Relaxed structures from a DFT study of Al at the coincidence interface of Ru(0001) with Ti(0001)

They can include metastable forms and reference structures, such as a clean host or a free molecule. Learned potentials proposed many of the starting structures, and made any amorphous part.

A periodic cell (AlRu95Ti52), relaxed in r2SCAN with the first 29 atoms held:
148
Lattice="10.8168 0 0 -5.4084 9.3676 0 -5.4084 3.1225 21.8611" pbc="T T T"
Ti -4.581 6.018 18.827
Ti 5.49 3.174 18.908
Ti -2.504 3.744 18.884
Ti 0.239 4.628 18.886
Ti 3.228 5.356 18.884
Ti -1.746 6.794 18.908
Ti 1.175 7.486 18.897
Ti -6.671 8.085 18.908
Ti -3.651 8.953 18.884
Ti -0.779 9.666 18.897
Ti -8.731 10.269 18.897
Ti -5.787 10.888 18.886
Ti -2.787 11.906 18.886
Ru 3.575 4.398 21.034
Ru -4.574 4.484 21.018
Ru -1.848 4.523 21.034
Ru -5.912 6.779 21.018
Ru -3.257 6.791 21.018
Ru -0.455 6.775 21.002
Ru 2.245 6.794 21.012
Ru -4.653 9.132 21.034
Ru -1.913 9.085 21.012
Ru 0.827 9.14 21.046
Ru -7.3 9.213 21.002
Ru -0.58 11.433 21.002
Ru -8.667 11.541 21.012
Ru 0.93 4.431 21.095
Ru -3.303 11.407 21.095
Ru -5.962 11.584 21.095
Ru -0.523 2.112 1.322
Ru 2.182 2.115 1.322
Ru 4.906 2.116 1.339
Ru 7.613 2.121 1.347
Ru 3.545 4.439 1.319
Ru -1.867 4.476 1.318
Ru 0.827 4.457 1.322
Ru 6.255 4.457 1.31
Ru -3.238 6.814 1.311
Ru -0.535 6.815 1.339
Ru 2.176 6.773 1.347
Ru 4.877 6.782 1.311
Ru -4.602 9.138 1.319
Ru 3.524 9.121 1.34
Ru -1.894 9.157 1.347
Ru 0.828 9.141 1.364
Ru 0.828 1.332 3.439
Ru 3.531 1.342 3.439
Ru 8.951 1.332 3.441
Ru -0.524 3.676 3.439
Ru 2.183 3.675 3.439
Ru 4.884 3.677 3.419
Ru 7.605 3.68 3.428
Ru -1.875 6.014 3.419
Ru 0.823 6.01 3.44
Ru 3.53 6.002 3.428
Ru -3.238 8.37 3.428
Ru 4.888 8.361 3.42
Ru 6.243 1.339 3.458
Ru 6.238 6.017 3.452
Ru -0.53 8.361 3.458
Ru 2.184 8.352 3.457
Ru 6.237 4.443 5.536
Ru -3.211 6.802 5.536
Ru 4.878 6.807 5.537
Ru -0.522 2.115 5.591
Ru 2.184 2.112 5.591
Ru 4.876 2.106 5.591
Ru 7.592 2.111 5.599
Ru -1.874 4.452 5.592
Ru 0.832 4.457 5.59
Ru 3.533 4.457 5.59
Ru -0.509 6.793 5.591
Ru 2.181 6.8 5.599
Ru -4.574 9.139 5.591
Ru -1.871 9.141 5.599
Ru 0.831 9.139 5.592
Ru 3.534 9.152 5.591
Al -4.574 6.016 7.617
Ru -1.884 1.344 7.714
Ru 0.835 1.328 7.706
Ru 3.531 1.317 7.714
Ru 6.225 1.336 7.72
Ru 4.851 3.648 7.695
Ru -3.226 3.669 7.697
Ru -0.525 3.674 7.705
Ru 2.185 3.68 7.704
Ru -1.83 5.999 7.697
Ru 0.849 6.021 7.712
Ru 3.531 6.019 7.695
Ru -0.516 8.344 7.72
Ru -5.934 8.405 7.696
Ru -3.219 8.36 7.698
Ru 2.194 8.371 7.721
Ru 6.141 4.515 9.777
Ru -3.222 6.678 9.783
Ru 4.996 6.849 9.772
Ru 0.832 9.139 9.841
Ru -0.488 2.119 9.875
Ru 2.162 2.138 9.876
Ru 4.824 2.111 9.891
Ru 7.531 2.127 9.891
Ru -1.891 4.385 9.859
Ru 0.823 4.424 9.878
Ru 3.489 4.507 9.856
Ru -0.481 6.745 9.89
Ru 2.229 6.844 9.889
Ru -1.853 9.079 9.892
Ru -4.508 9.154 9.862
Ru 3.568 9.194 9.893
Ti -2.006 2.122 11.986
Ti 3.823 3.571 12.015
Ti -4.01 4.242 11.971
Ti -1.254 5.164 12.011
Ti 1.569 5.748 11.984
Ti 4.402 6.424 11.961
Ti -3.329 7.41 11.969
Ti -0.423 8.015 11.999
Ti 2.426 8.635 11.998
Ti -5.497 9.343 12.015
Ti -2.491 10.203 11.986
Ti 0.47 10.791 12.001
Ti 0.827 2.904 12.068
Ti -4.584 6.024 14.245
Ti 2.507 2.44 14.33
Ti 5.413 3.148 14.282
Ti -2.469 3.825 14.299
Ti 0.385 4.59 14.33
Ti 3.278 5.294 14.296
Ti -1.684 6.749 14.28
Ti 1.233 7.458 14.288
Ti -6.663 8.169 14.278
Ti -3.735 8.949 14.3
Ti -0.842 9.637 14.29
Ti 2.086 10.344 14.289
Ti -5.823 11.042 14.331
Ti 0.827 2.899 16.633
Ti 3.787 3.633 16.584
Ti -4.138 4.34 16.555
Ti -1.289 5.095 16.583
Ti 1.651 5.77 16.603
Ti -6.256 6.477 16.555
Ti -3.346 7.244 16.555
Ti -0.434 7.944 16.609
Ti 2.495 8.65 16.608
Ti -5.427 9.334 16.584
Ti -2.506 10.12 16.605
Ti 0.42 10.833 16.608
Ti -7.479 11.542 16.604

A periodic cell (AlRu95Ti52), relaxed in r2SCAN with the first 29 atoms held:
148
Lattice="10.8168 0 0 -5.4084 9.3676 0 -5.4084 3.1225 21.8611" pbc="T T T"
Ti -4.581 6.018 18.827
Ti 5.49 3.174 18.908
Ti -2.504 3.744 18.884
Ti 0.239 4.628 18.886
Ti 3.228 5.356 18.884
Ti -1.746 6.794 18.908
Ti 1.175 7.486 18.897
Ti -6.671 8.085 18.908
Ti -3.651 8.953 18.884
Ti -0.779 9.666 18.897
Ti -8.731 10.269 18.897
Ti -5.787 10.888 18.886
Ti -2.787 11.906 18.886
Ru 3.575 4.398 21.034
Ru -4.574 4.484 21.018
Ru -1.848 4.523 21.034
Ru -5.912 6.779 21.018
Ru -3.257 6.791 21.018
Ru -0.455 6.775 21.002
Ru 2.245 6.794 21.012
Ru -4.653 9.132 21.034
Ru -1.913 9.085 21.012
Ru 0.827 9.14 21.046
Ru -7.3 9.213 21.002
Ru -0.58 11.433 21.002
Ru -8.667 11.541 21.012
Ru 0.93 4.431 21.095
Ru -3.303 11.407 21.095
Ru -5.962 11.584 21.095
Ru -0.518 2.11 1.317
Ru 2.188 2.115 1.317
Ru 4.912 2.116 1.337
Ru 7.619 2.121 1.345
Ru 3.552 4.439 1.309
Ru -1.861 4.478 1.307
Ru 0.833 4.458 1.32
Ru 6.26 4.454 1.317
Ru -3.229 6.815 1.307
Ru -0.53 6.815 1.341
Ru 2.184 6.773 1.349
Ru 4.879 6.784 1.307
Ru -4.597 9.137 1.309
Ru 3.53 9.119 1.341
Ru -1.888 9.154 1.348
Ru 0.834 9.139 1.364
Ru 0.841 1.332 3.431
Ru 3.538 1.338 3.434
Ru 8.963 1.328 3.434
Ru -0.506 3.673 3.428
Ru 2.19 3.673 3.429
Ru 4.9 3.677 3.425
Ru 7.612 3.68 3.426
Ru -1.867 6.017 3.429
Ru 0.835 6.01 3.443
Ru 3.545 6.007 3.437
Ru 6.249 6.019 3.43
Ru -3.226 8.365 3.43
Ru 4.897 8.357 3.426
Ru 6.256 1.338 3.454
Ru 2.195 8.348 3.46
Ru -0.522 8.36 3.46
Ru -0.504 2.111 5.589
Ru 2.198 2.115 5.594
Ru 4.896 2.094 5.57
Ru 7.603 2.095 5.578
Ru -1.84 4.454 5.562
Ru 0.85 4.451 5.593
Ru 3.535 4.465 5.569
Ru 6.252 4.45 5.565
Ru -3.192 6.799 5.556
Ru -0.497 6.79 5.596
Ru 2.206 6.797 5.605
Ru 4.888 6.809 5.558
Ru -4.556 9.144 5.591
Ru -1.857 9.139 5.6
Ru 0.846 9.144 5.593
Ru 3.553 9.148 5.595
Ru 4.866 3.65 7.628
Ru -3.196 3.661 7.62
Ru -4.557 6.04 7.62
Ru -1.871 1.348 7.709
Ru 0.855 1.331 7.711
Ru 3.557 1.318 7.714
Ru 6.24 1.347 7.726
Ru -0.498 3.672 7.698
Ru 2.219 3.686 7.709
Ru -1.839 5.991 7.685
Ru 0.876 6.016 7.711
Ru 3.583 6.027 7.707
Ru -3.197 8.328 7.686
Ru -0.496 8.342 7.715
Ru -5.905 8.369 7.687
Ru 2.209 8.369 7.72
Al 6.165 4.44 9.577
Ru -1.875 4.368 9.841
Ru -3.157 6.682 9.829
Ru 0.84 9.147 9.839
Ru -0.477 2.112 9.864
Ru 2.19 2.142 9.861
Ru 4.837 2.112 9.919
Ru 7.546 2.13 9.91
Ru 0.854 4.425 9.864
Ru 3.519 4.517 9.926
Ru -0.462 6.735 9.86
Ru 2.275 6.848 9.89
Ru 4.995 6.879 9.855
Ru -1.848 9.06 9.877
Ru -4.483 9.15 9.857
Ru 3.592 9.192 9.861
Ti -2.068 2.188 12.008
Ti -1.336 5.19 11.993
Ti 1.513 5.759 11.975
Ti 4.342 6.42 12.035
Ti -3.481 7.387 12.009
Ti -0.497 8.015 11.981
Ti 2.38 8.655 11.978
Ti -5.568 9.346 11.999
Ti -2.542 10.187 11.983
Ti 0.438 10.81 12.015
Ti 0.767 2.89 12.051
Ti 3.726 3.539 12.06
Ti -4.113 4.345 12.094
Ti 2.445 2.433 14.338
Ti 5.373 3.154 14.3
Ti -2.525 3.845 14.308
Ti 0.341 4.587 14.318
Ti 3.221 5.296 14.324
Ti -4.631 6.031 14.275
Ti -1.729 6.758 14.284
Ti 1.192 7.466 14.27
Ti -6.717 8.186 14.29
Ti -3.79 8.956 14.309
Ti -0.89 9.637 14.288
Ti 2.039 10.342 14.3
Ti -5.865 11.05 14.33
Ti 0.801 2.906 16.632
Ti 3.768 3.635 16.59
Ti -4.16 4.333 16.588
Ti -1.31 5.099 16.581
Ti 1.619 5.774 16.604
Ti -6.287 6.486 16.565
Ti -3.357 7.255 16.564
Ti -0.45 7.948 16.607
Ti 2.472 8.649 16.61
Ti -5.447 9.338 16.585
Ti -2.528 10.122 16.607
Ti 0.397 10.837 16.611
Ti -7.497 11.54 16.606

A slab (AlRu95Ti52, net moment 14.4 μB), relaxed in r2SCAN with the first 29 atoms held:
148
Lattice="10.8168 0 0 -5.4084 9.3676 0 0 0 32.56" pbc="T T F"
Ti 4.628 0.299 13.322
Ti 7.493 0.902 13.322
Ti -0.381 1.521 13.312
Ti 2.62 2.539 13.312
Ti 5.489 3.175 13.334
Ti 8.312 3.745 13.309
Ti 0.238 4.629 13.312
Ti 3.227 5.357 13.309
Ti 6.235 6.019 13.253
Ti -1.747 6.795 13.334
Ti 1.174 7.487 13.322
Ti 4.145 8.086 13.334
Ti -3.652 8.955 13.309
Ru 4.827 2.066 15.428
Ru 7.557 2.175 15.438
Ru 6.242 4.485 15.444
Ru -3.258 6.792 15.444
Ru -0.456 6.776 15.428
Ru 2.244 6.795 15.438
Ru 4.903 6.78 15.444
Ru -1.915 9.086 15.438
Ru 3.516 9.214 15.428
Ru 2.104 2.04 15.521
Ru -0.555 2.217 15.521
Ru 0.929 4.432 15.521
Ru 3.573 4.399 15.46
Ru -1.849 4.524 15.46
Ru -4.655 9.133 15.46
Ru 0.826 9.141 15.472
Ti 0.001 0.017 6.5
Ti 2.917 0.748 6.517
Ti 5.832 1.45 6.517
Ti 8.746 2.164 6.517
Ti 0.833 2.894 6.512
Ti 3.739 3.614 6.499
Ti 6.66 4.335 6.5
Ti -1.245 5.053 6.5
Ti 1.651 5.775 6.518
Ti 4.575 6.495 6.5
Ti -3.329 7.222 6.5
Ti -0.417 7.947 6.516
Ti 2.491 8.655 6.517
Ti 4.573 0.255 8.683
Ti 7.491 0.976 8.683
Ti -0.401 1.69 8.684
Ti 2.491 2.431 8.685
Ti 5.4 3.14 8.662
Ti 8.319 3.853 8.664
Ti 0.404 4.564 8.683
Ti 3.327 5.3 8.664
Ti 6.241 6.018 8.66
Ti -1.664 6.73 8.663
Ti 1.247 7.457 8.683
Ti 4.168 8.182 8.663
Ti -3.741 8.901 8.664
Ti 2.899 0.755 11.046
Ti 8.755 2.172 11.047
Ti 3.793 3.634 11.022
Ti 6.681 4.322 11.013
Ti -1.293 5.094 11.025
Ti 1.646 5.761 11.045
Ti 4.547 6.482 11.013
Ti -3.333 7.251 11.013
Ti 5.394 9.327 11.025
Ti 5.831 1.467 11.055
Ti 0.828 2.896 11.07
Ti -0.436 7.942 11.056
Ti 2.498 8.646 11.056
Ru 2.176 0.527 17.628
Ru 4.87 0.538 17.594
Ru 7.578 0.573 17.595
Ru 10.276 0.573 17.623
Ru 0.827 2.898 17.647
Ru 3.523 2.878 17.64
Ru 6.21 2.895 17.596
Ru 8.916 2.915 17.631
Ru -0.504 5.242 17.626
Ru 4.883 5.237 17.607
Ru 7.586 5.24 17.61
Ru 2.203 5.25 17.628
Ru -1.865 7.562 17.601
Ru 0.843 7.58 17.597
Ru 3.539 7.604 17.596
Ru 6.232 7.582 17.609
Ru -0.539 2.121 19.725
Ru 2.18 2.104 19.727
Ru 4.884 2.108 19.709
Ru 7.577 2.122 19.712
Ru -1.879 4.468 19.722
Ru 0.835 4.466 19.737
Ru 3.539 4.454 19.718
Ru 6.235 4.457 19.725
Ru -3.231 6.801 19.718
Ru -0.52 6.805 19.712
Ru 2.185 6.809 19.711
Ru 4.882 6.802 19.712
Ru -4.591 9.135 19.716
Ru -1.878 9.129 19.724
Ru 0.826 9.139 19.709
Ru 3.522 9.145 19.711
Ru 2.175 0.549 21.863
Ru 4.88 0.55 21.854
Ru 7.583 0.557 21.866
Ru 10.29 0.557 21.872
Ru 0.822 2.899 21.857
Ru 3.528 2.897 21.879
Ru 6.233 2.901 21.862
Ru 8.935 2.899 21.867
Ru -0.522 5.237 21.876
Ru 2.177 5.242 21.863
Ru 4.884 5.242 21.863
Ru 7.58 5.237 21.876
Ru -1.88 7.582 21.877
Ru 0.827 7.582 21.86
Ru 3.531 7.582 21.872
Ru 6.233 7.582 21.868
Ru -0.532 2.117 24.013
Ru 2.184 2.119 23.979
Ru 4.875 2.118 23.972
Ru 7.587 2.118 24.01
Ru 3.528 4.449 23.98
Ru -1.879 4.461 24.013
Ru 0.829 4.456 24.023
Ru 6.229 4.455 24.023
Ru -3.231 6.798 24.014
Ru -0.528 6.801 24.008
Ru 2.174 6.802 24.012
Ru 4.883 6.801 24.014
Ru -4.586 9.138 24.014
Ru -1.88 9.145 24.019
Ru 0.824 9.139 24.011
Ru 3.526 9.142 24.007
Ru 2.149 0.525 26.062
Ru 4.906 0.523 26.062
Ru 7.575 0.558 26.052
Ru 10.297 0.56 26.054
Ru 0.784 2.89 26.061
Ru 6.275 2.888 26.063
Ru 8.938 2.903 26.052
Ru -0.516 5.233 26.061
Ru 7.574 5.233 26.063
Ru 2.163 5.277 26.063
Ru 4.896 5.276 26.063
Ru -1.88 7.597 26.063
Ru 0.819 7.58 26.052
Ru 3.527 7.57 26.054
Ru 6.236 7.579 26.052
Al 3.53 2.896 26.2

A slab (AlRu95Ti52, net moment 14.4 μB), relaxed in r2SCAN with the first 29 atoms held:
148
Lattice="10.8168 0 0 -5.4084 9.3676 0 0 0 32.56" pbc="T T F"
Ti 4.628 0.299 13.322
Ti 7.493 0.902 13.322
Ti -0.381 1.521 13.312
Ti 2.62 2.539 13.312
Ti 5.489 3.175 13.334
Ti 8.312 3.745 13.309
Ti 0.238 4.629 13.312
Ti 3.227 5.357 13.309
Ti 6.235 6.019 13.253
Ti -1.747 6.795 13.334
Ti 1.174 7.487 13.322
Ti 4.145 8.086 13.334
Ti -3.652 8.955 13.309
Ru 4.827 2.066 15.428
Ru 7.557 2.175 15.438
Ru 6.242 4.485 15.444
Ru -3.258 6.792 15.444
Ru -0.456 6.776 15.428
Ru 2.244 6.795 15.438
Ru 4.903 6.78 15.444
Ru -1.915 9.086 15.438
Ru 3.516 9.214 15.428
Ru 2.104 2.04 15.521
Ru -0.555 2.217 15.521
Ru 0.929 4.432 15.521
Ru 3.573 4.399 15.46
Ru -1.849 4.524 15.46
Ru -4.655 9.133 15.46
Ru 0.826 9.141 15.472
Ti 10.798 0.021 6.499
Ti 2.898 0.752 6.517
Ti 5.81 1.454 6.516
Ti 8.727 2.166 6.515
Ti 0.811 2.899 6.512
Ti 3.718 3.619 6.499
Ti 6.64 4.339 6.5
Ti -1.264 5.056 6.499
Ti 1.63 5.779 6.517
Ti 4.554 6.499 6.499
Ti -3.35 7.225 6.499
Ti -0.439 7.95 6.516
Ti 2.47 8.658 6.517
Ti 4.555 0.257 8.683
Ti 7.473 0.979 8.682
Ti -0.418 1.694 8.683
Ti 2.474 2.434 8.684
Ti 5.382 3.143 8.662
Ti 8.302 3.855 8.662
Ti 0.387 4.567 8.684
Ti 3.308 5.305 8.664
Ti 6.222 6.021 8.66
Ti -1.683 6.732 8.662
Ti 1.229 7.46 8.683
Ti 4.15 8.187 8.662
Ti -3.759 8.903 8.663
Ti 2.891 0.757 11.046
Ti 8.747 2.173 11.046
Ti 3.783 3.638 11.024
Ti 6.672 4.322 11.013
Ti -1.302 5.094 11.025
Ti 1.638 5.76 11.047
Ti 4.537 6.485 11.014
Ti -3.341 7.253 11.013
Ti 5.386 9.328 11.024
Ti 5.821 1.469 11.055
Ti 0.82 2.897 11.072
Ti -0.446 7.942 11.057
Ti 2.489 8.647 11.055
Ru 2.171 0.529 17.631
Ru 4.869 0.541 17.593
Ru 7.576 0.573 17.605
Ru 10.275 0.575 17.622
Ru 0.825 2.897 17.645
Ru 3.521 2.877 17.621
Ru 6.21 2.896 17.598
Ru 8.914 2.917 17.63
Ru -0.508 5.244 17.632
Ru 4.88 5.239 17.615
Ru 7.586 5.24 17.608
Ru 2.202 5.255 17.633
Ru -1.867 7.562 17.595
Ru 0.847 7.579 17.599
Ru 3.536 7.603 17.601
Ru 6.231 7.583 17.605
Ru -0.54 2.123 19.726
Ru 2.179 2.104 19.725
Ru 4.881 2.109 19.706
Ru 7.573 2.124 19.717
Ru -1.882 4.47 19.723
Ru 0.832 4.465 19.721
Ru 3.539 4.451 19.714
Ru 6.233 4.459 19.718
Ru -3.232 6.802 19.712
Ru -0.525 6.807 19.703
Ru 2.185 6.808 19.741
Ru 4.883 6.802 19.71
Ru -4.592 9.139 19.716
Ru -1.881 9.132 19.711
Ru 0.822 9.146 19.706
Ru 3.521 9.149 19.705
Ru 2.178 5.235 21.843
Ru 0.819 7.588 21.835
Ru 3.536 7.591 21.845
Ru 2.174 0.555 21.875
Ru 4.877 0.555 21.861
Ru 7.581 0.556 21.856
Ru 10.287 0.558 21.868
Ru 0.824 2.9 21.863
Ru 3.525 2.899 21.869
Ru 6.227 2.9 21.87
Ru 8.933 2.902 21.869
Ru -0.524 5.244 21.863
Ru 4.874 5.245 21.864
Ru 7.582 5.243 21.87
Ru -1.882 7.581 21.869
Ru 6.232 7.583 21.87
Ru -0.527 2.117 24.019
Ru 2.175 2.119 24.02
Ru 4.876 2.116 24.015
Ru 7.582 2.113 24.005
Ru 3.544 4.448 24.017
Ru -1.876 4.465 24.008
Ru 0.808 4.453 24.015
Ru 6.227 4.463 24.008
Ru -3.234 6.807 24.02
Ru -0.546 6.796 24.012
Al 2.175 6.803 24.008
Ru 4.896 6.793 24.017
Ru -4.589 9.144 24.021
Ru -1.88 9.144 24.017
Ru 0.821 9.164 24.012
Ru 3.526 9.164 24.012
Ru 7.58 0.576 26.045
Ru -0.545 5.233 26.046
Ru 4.895 5.232 26.047
Ru 2.174 0.558 26.063
Ru 4.889 0.553 26.06
Ru 10.282 0.553 26.061
Ru 0.826 2.909 26.059
Ru 3.526 2.907 26.061
Ru 6.247 2.906 26.059
Ru 8.923 2.909 26.058
Ru 2.176 5.227 26.068
Ru 7.586 5.227 26.058
Ru -1.871 7.585 26.061
Ru 0.811 7.592 26.067
Ru 3.538 7.588 26.067
Ru 6.223 7.582 26.062

A slab (AlRu96Ti52, net moment 11.5 μB), relaxed in r2SCAN with the first 29 atoms held:
149
Lattice="10.8168 0 0 -5.4084 9.3676 0 0 0 32.56" pbc="T T F"
Ti 4.628 0.299 13.322
Ti 7.493 0.902 13.322
Ti -0.381 1.521 13.312
Ti 2.62 2.539 13.312
Ti 5.489 3.175 13.334
Ti 8.312 3.745 13.309
Ti 0.238 4.629 13.312
Ti 3.227 5.357 13.309
Ti 6.235 6.019 13.253
Ti -1.747 6.795 13.334
Ti 1.174 7.487 13.322
Ti 4.145 8.086 13.334
Ti -3.652 8.955 13.309
Ru 4.827 2.066 15.428
Ru 7.557 2.175 15.438
Ru 6.242 4.485 15.444
Ru -3.258 6.792 15.444
Ru -0.456 6.776 15.428
Ru 2.244 6.795 15.438
Ru 4.903 6.78 15.444
Ru -1.915 9.086 15.438
Ru 3.516 9.214 15.428
Ru 2.104 2.04 15.521
Ru -0.555 2.217 15.521
Ru 0.929 4.432 15.521
Ru 3.573 4.399 15.46
Ru -1.849 4.524 15.46
Ru -4.655 9.133 15.46
Ru 0.826 9.141 15.472
Al -0.627 4.734 4.672
Ti 8.777 2.279 6.396
Ti 6.712 4.362 6.415
Ti 1.542 5.72 6.42
Ti -3.327 7.225 6.434
Ti -0.437 7.858 6.408
Ti 10.731 0.077 6.508
Ti 2.912 0.699 6.522
Ti 5.867 1.502 6.507
Ti 0.772 2.954 6.454
Ti 3.697 3.614 6.453
Ti 4.616 6.486 6.516
Ti 2.452 8.59 6.528
Ti -1.275 5.077 7.014
Ti 4.64 0.261 8.634
Ti 7.543 0.947 8.644
Ti 5.345 3.203 8.618
Ti 3.302 5.327 8.626
Ti 6.334 5.986 8.637
Ti -3.832 8.907 8.645
Ti -0.451 1.785 8.671
Ti 2.479 2.401 8.652
Ti 1.156 7.375 8.658
Ti 4.151 8.165 8.675
Ti 8.145 3.708 8.783
Ti -1.741 6.971 8.776
Ti 0.56 4.513 8.856
Ti -1.323 5.107 10.919
Ti 2.922 0.73 11.029
Ti 5.842 1.494 11.037
Ti 3.751 3.632 11.011
Ti 6.63 4.334 11.026
Ti 4.561 6.47 11.005
Ti -3.381 7.272 11.025
Ti 5.375 9.348 11.024
Ti 8.758 2.147 11.053
Ti 0.847 2.838 11.081
Ti 1.687 5.788 11.055
Ti -0.411 7.974 11.058
Ti 2.477 8.637 11.051
Ru 2.172 0.527 17.63
Ru 4.87 0.539 17.596
Ru 7.577 0.572 17.597
Ru 10.275 0.572 17.625
Ru 0.824 2.897 17.648
Ru 3.52 2.876 17.625
Ru 6.21 2.894 17.598
Ru 8.915 2.914 17.631
Ru -0.505 5.242 17.627
Ru 2.203 5.25 17.632
Ru 4.882 5.237 17.608
Ru 7.587 5.24 17.609
Ru -1.865 7.561 17.599
Ru 0.844 7.58 17.596
Ru 3.538 7.603 17.598
Ru 6.231 7.582 17.609
Ru -0.539 2.12 19.729
Ru 2.179 2.103 19.728
Ru 4.882 2.107 19.71
Ru 7.574 2.121 19.714
Ru -1.88 4.468 19.72
Ru 0.835 4.465 19.729
Ru 3.539 4.453 19.72
Ru 6.234 4.457 19.716
Ru -3.231 6.8 19.716
Ru -0.52 6.805 19.71
Ru 2.187 6.807 19.715
Ru 4.88 6.799 19.716
Ru -4.593 9.136 19.72
Ru -1.878 9.129 19.715
Ru 0.824 9.141 19.712
Ru 3.521 9.145 19.71
Ru 2.175 0.552 21.871
Ru 4.878 0.553 21.863
Ru 7.582 0.558 21.863
Ru 10.288 0.556 21.87
Ru 0.824 2.897 21.865
Ru 3.527 2.896 21.87
Ru 6.229 2.899 21.87
Ru 8.934 2.899 21.87
Ru -0.527 5.239 21.87
Ru 2.179 5.24 21.871
Ru 4.88 5.24 21.871
Ru 7.583 5.239 21.871
Ru -1.881 7.578 21.871
Ru 0.826 7.582 21.863
Ru 3.531 7.583 21.87
Ru 6.233 7.58 21.871
Ru -0.53 2.116 24.012
Ru 2.175 2.115 24.013
Ru 4.88 2.114 24.009
Ru 7.582 2.116 24.01
Ru -1.88 4.459 24.013
Ru 0.824 4.458 24.012
Ru 3.528 4.456 24.014
Ru 6.232 4.458 24.014
Ru -3.233 6.8 24.014
Ru -0.528 6.801 24.009
Ru 2.176 6.8 24.01
Ru 4.879 6.799 24.014
Ru -4.587 9.141 24.013
Ru -1.88 9.141 24.01
Ru 0.823 9.142 24.01
Ru 3.526 9.142 24.009
Ru 2.175 0.555 26.056
Ru 4.882 0.555 26.055
Ru 7.583 0.553 26.055
Ru 10.287 0.555 26.056
Ru 0.824 2.897 26.054
Ru 3.528 2.896 26.056
Ru 6.234 2.895 26.057
Ru 8.937 2.898 26.056
Ru -0.527 5.24 26.057
Ru 2.176 5.238 26.056
Ru 4.881 5.238 26.057
Ru 7.585 5.24 26.057
Ru -1.88 7.583 26.057
Ru 0.823 7.583 26.055
Ru 3.526 7.58 26.057
Ru 6.231 7.581 26.056

A slab (AlRu96Ti52, net moment 11.7 μB), relaxed in r2SCAN with the first 29 atoms held:
149
Lattice="10.8168 0 0 -5.4084 9.3676 0 0 0 32.56" pbc="T T F"
Ti 4.628 0.299 13.322
Ti 7.493 0.902 13.322
Ti -0.381 1.521 13.312
Ti 2.62 2.539 13.312
Ti 5.489 3.175 13.334
Ti 8.312 3.745 13.309
Ti 0.238 4.629 13.312
Ti 3.227 5.357 13.309
Ti 6.235 6.019 13.253
Ti -1.747 6.795 13.334
Ti 1.174 7.487 13.322
Ti 4.145 8.086 13.334
Ti -3.652 8.955 13.309
Ru 4.827 2.066 15.428
Ru 7.557 2.175 15.438
Ru 6.242 4.485 15.444
Ru -3.258 6.792 15.444
Ru -0.456 6.776 15.428
Ru 2.244 6.795 15.438
Ru 4.903 6.78 15.444
Ru -1.915 9.086 15.438
Ru 3.516 9.214 15.428
Ru 2.104 2.04 15.521
Ru -0.555 2.217 15.521
Ru 0.929 4.432 15.521
Ru 3.573 4.399 15.46
Ru -1.849 4.524 15.46
Ru -4.655 9.133 15.46
Ru 0.826 9.141 15.472
Al 1.966 8.193 4.67
Ti 5.905 1.362 6.407
Ti 8.733 2.119 6.447
Ti 1.654 5.877 6.43
Ti 4.487 6.556 6.386
Ti -0.325 7.954 6.446
Ti 5.378 9.363 6.433
Ti 3.005 0.774 6.534
Ti 0.813 2.837 6.529
Ti 3.701 3.668 6.516
Ti 6.671 4.278 6.494
Ti -1.232 5.082 6.47
Ti -3.375 7.243 6.504
Ti 2.503 8.66 7.016
Ti 5.353 3.094 8.626
Ti 8.377 3.867 8.634
Ti 3.302 5.4 8.643
Ti 6.199 5.957 8.61
Ti -1.691 6.762 8.631
Ti -3.718 8.965 8.645
Ti 4.681 0.222 8.668
Ti -0.476 1.626 8.665
Ti 2.486 2.438 8.706
Ti 0.437 4.545 8.65
Ti 7.455 1.172 8.808
Ti 4.376 8.125 8.779
Ti 1.115 7.319 8.853
Ti 2.926 0.746 11.045
Ti 3.802 3.654 11.021
Ti 6.695 4.297 10.996
Ti -1.274 5.126 11.01
Ti 4.557 6.444 11.017
Ti -3.369 7.24 10.994
Ti 2.513 8.652 10.966
Ti -5.385 9.361 11.035
Ti 5.794 1.478 11.059
Ti 8.784 2.211 11.058
Ti 0.808 2.883 11.071
Ti 1.662 5.693 11.051
Ti -0.491 7.951 11.065
Ru 2.172 0.527 17.63
Ru 4.87 0.539 17.596
Ru 7.576 0.571 17.598
Ru 10.275 0.572 17.625
Ru 0.824 2.896 17.649
Ru 3.52 2.876 17.624
Ru 6.209 2.894 17.598
Ru 8.915 2.914 17.63
Ru -0.506 5.242 17.624
Ru 2.203 5.249 17.63
Ru 4.882 5.236 17.608
Ru 7.587 5.24 17.608
Ru -1.865 7.561 17.598
Ru 0.843 7.58 17.596
Ru 3.539 7.603 17.598
Ru 6.231 7.581 17.608
Ru -0.54 2.119 19.728
Ru 2.179 2.103 19.728
Ru 4.882 2.106 19.71
Ru 7.574 2.121 19.714
Ru -1.88 4.468 19.72
Ru 0.834 4.465 19.728
Ru 3.538 4.452 19.72
Ru 6.233 4.457 19.716
Ru -3.231 6.8 19.716
Ru -0.52 6.804 19.71
Ru 2.186 6.806 19.714
Ru 4.88 6.799 19.716
Ru -4.593 9.135 19.72
Ru -1.878 9.129 19.714
Ru 0.824 9.141 19.712
Ru 3.521 9.145 19.71
Ru 2.174 0.552 21.87
Ru 4.878 0.553 21.863
Ru 7.582 0.557 21.863
Ru 10.287 0.556 21.87
Ru 0.823 2.897 21.864
Ru 3.527 2.896 21.87
Ru 6.228 2.899 21.87
Ru 8.934 2.899 21.87
Ru -0.528 5.239 21.87
Ru 2.178 5.239 21.87
Ru 4.88 5.24 21.87
Ru 7.582 5.238 21.87
Ru -1.881 7.578 21.87
Ru 0.826 7.581 21.863
Ru 3.53 7.583 21.87
Ru 6.232 7.58 21.871
Ru -0.53 2.116 24.012
Ru 2.175 2.115 24.012
Ru 4.88 2.114 24.008
Ru 7.582 2.116 24.009
Ru -1.881 4.459 24.013
Ru 0.823 4.458 24.012
Ru 3.528 4.456 24.013
Ru 6.232 4.458 24.013
Ru -3.234 6.8 24.014
Ru -0.528 6.801 24.008
Ru 2.175 6.8 24.009
Ru 4.879 6.799 24.014
Ru -4.587 9.141 24.013
Ru -1.881 9.14 24.01
Ru 0.823 9.142 24.009
Ru 3.525 9.141 24.008
Ru 2.174 0.555 26.055
Ru 4.882 0.554 26.055
Ru 7.583 0.553 26.055
Ru 10.287 0.555 26.056
Ru 0.823 2.896 26.054
Ru 3.528 2.896 26.056
Ru 6.234 2.895 26.056
Ru 8.937 2.898 26.056
Ru -0.527 5.24 26.056
Ru 2.176 5.238 26.055
Ru 4.881 5.238 26.056
Ru 7.585 5.239 26.056
Ru -1.88 7.583 26.056
Ru 0.823 7.583 26.055
Ru 3.525 7.58 26.056
Ru 6.23 7.581 26.056
